At the r2SCAN meta-GGA level, Si: the Si(001) surface with 1 Sb, 1 Si and 3 H added, structure b35f54 shows an energy from the start of -2.34 eV.